Calculated properties

crystal & space group & method & energy relative to the P4/mmm structure [meV/atom] \\
\hline
Sr2SSe & #160 & r2SCAN & 85.88 \\